Task: estimate the RPA@r²SCAN result for Sr₂TiSnO₆ (space group Fm3̄m, #225).
Answer: ΔH_f -2.96 eV atom⁻¹

Q: What does DFT-r2SCAN give for a neutral Pd vacancy defect in La₂Pt₃PdSn₂ (space group P3m1, #156) (32-atom host supercell, chemical potentials taken from the elemental phases)?
A: The energy of formation is 0.85 eV.

Task: estimate the HSEsol result for the neutral Al self-interstitial in SrMgAl₃ (space group I4̄m2, #119) (calculated in a cell of 45 atoms).
Answer: DOS near E_F (about ±0.4 eV) 0.266 states/eV per atom

Task: estimate the DFT-HSE06 result for Ni substituting for Cu in Sc2Rh5CuB2 (space group P4/mbm) (1 in 4).
Answer: DOS near E_F (about ±0.4 eV) 0.345 states/eV per atom

Task: estimate the DFT-r2SCAN result for the (110) surface of MgZr3Ti2 (space group P4/mmm) (6.4 Å film).
Answer: avg. NN distance r_NN 2.932 angstrom, vertical distance between the film's topmost and bottommost nuclei 4.383 angstrom and minimum atomic pair distance r_min 2.845 angstrom

Task: estimate the LC-ωPBE result for Ga substituting for Ge in SrZrGe2O7 (space group C2) (1 in 6).
Answer: calculated HOMO-LUMO energy gap ΔE_HL 8.017 eV, total spin moment m_s of the cell 1 Bohr magnetons and largest atomic spin magnetic moment 0.816 Bohr magnetons

Task: estimate the r²SCAN+D3(BJ) result for Bi incorporated on the S sublattice (site 1 of 4) in AuAsS₄ (space group P1̄, #2) (on 1 of 24 sublattice sites).
Answer: lattice parameter a 5.798 angstrom, b 6.940 angstrom, unit cell dimension c 8.203 angstrom, average nearest-neighbor distance at the 2-coordinate dopant site 2.802 angstrom and relative variation of the volume per atom -1.054 %

Q: What does PBEsol+DMFT give for Mn₂CoAl (space group F4̄3m, #216)?
A: The maximum dynamically screened moment of a d shell in the paramagnetic state is 3.166 Bohr magnetons and the largest instantaneous d-electron local moment is 3.421 Bohr magnetons.

Measurements on SnS (Pnma) find a formation enthalpy of -100 kJ/mol (298 K).
Q: What does DFT-HSE06 give for SnS (space group I4/m, #87)?
A: The ΔH_f is -0.37 eV atom⁻¹.

Task: estimate the CAM-B3LYP result for Ti incorporated on the Cd sublattice in greenockite (CdS) (doped with 25% titanium).
Answer: total spin moment m_s of the cell 2 Bohr magnetons and largest atomic spin magnetic moment 1.648 Bohr magnetons

Task: estimate the DFT-r2SCAN result for the (0 0 1) CaMg₄Au₂ surface (space group P4₂/mnm, #136) (6.7 Å thick) (remark: doubtful).
Answer: DOS near E_F (about ±0.2 eV) 0.494 states/eV per atom

Task: estimate the DFT-HSE06 result for RuPt₂Ni₂Al₅ (space group P4mm, #99) (remark: doubtful: it includes the strain energy of another functional's geometry).
Answer: ΔH_f -0.94 eV atom⁻¹

Task: estimate the DFT-r2SCAN result for Nb₃WMo₂ (space group Cmmm, #65).
Answer: DOS near E_F (about ±0.2 eV) 0.613 states/eV per atom

Q: What does TASK give for the (1 0 0) Al₅P₂AsSb₂ surface (space group Imm2, #44) (8.2 Å thick)?
A: The calculated minimum direct band gap is 1.915 eV.

Task: estimate the HSEsol result for the (0 1 0) Pd₂Se₃ surface (space group Pbcn, #60) (9.8 Å thick) (remark: doubtful: it includes the strain energy of another functional's geometry).
Answer: surface energy 0.65 J/m²

Q: What does DFT-PBEsol give for the (110) surface of Ag2PdCoF6 (space group P-1) (9.6 Å film)?
A: The E_vac − E_F is 6.32 eV.

Q: What does DFT-PBEsol give for HfFeP (space group Pnma, #62)?
A: The DOS near E_F (about ±0.4 eV) is 0.670 states/eV per atom.

Q: What does DFT-r2SCAN give for Sn incorporated on the Mg sublattice (site 1 of 2) in Mg₃WPt₁₂ (space group P4/mmm, #123) (on 1 of 6 sublattice sites) (remark: doubtful)?
A: The substitution energy is 0.70 eV.

Task: estimate the DFT-r2SCAN result for a neutral Ga-on-Hf antisite (6-fold site) in Hf3GaC2 (space group P63/mmc) (36-atom cell, from the pure elements).
Answer: energy of formation 5.60 eV

Task: estimate the HSEsol result for Sn incorporated on the Al sublattice (site 3 of 3) in Ag₄Al₃ (space group I4mm, #107) (on 1 of 15 sublattice sites).
Answer: DOS near E_F (about ±0.4 eV) 0.293 states/eV per atom

Q: What does vdW-DF2 give for Mg incorporated on the Zn sublattice (site 2 of 2) in CdZn₂S₃ (space group P6₃mc, #186) (on 1 of 16 sublattice sites) (remark: doubtful: it includes the strain energy of another functional's geometry)?
A: The substitution energy is -1.73 eV.

Task: estimate the DFT-r2SCAN result for W2Co3Pt4 (space group C2/m).
Answer: magnetic moment per atom 0.42 μ_B/atom

Q: What does DFT-r2SCAN give for Zr₃Ag₃S₈ (space group R3̄m, #166)?
A: The DOS near E_F (about ±0.4 eV) is 0.280 states/eV per atom.

Q: What does vdW-DF-cx give for Ba₄ScBi₃O₁₂ (space group Im3̄m, #229)?
A: The DOS near E_F (about ±0.4 eV) is 0.159 states/eV per atom.